Simulation summary

r2SCAN+rVV10 gives the Pt3Sn (111)/V-terminated VB2 (0001) (aluminium diboride structure) interface a min(W_sep, 2γ_metal) of 2.58 J/m2.